First-principles data

1. monoclinic Ba9Ni4Sn5O27 in Cm: r2SCAN volume 14.2 Å³/atom